{"formula": "Ga2Se5", "sg": "C2/c", "xc": "derived from a calculation of effective masses (r2SCAN on HSE06+D3's structure, without spin-orbit coupling)", "ratio of maximum to minimum in-plane electron effective mass in r2SCAN": 5.26, "r2SCAN conduction-band effective mass along the lightest intralayer direction [m_0]": 0.35}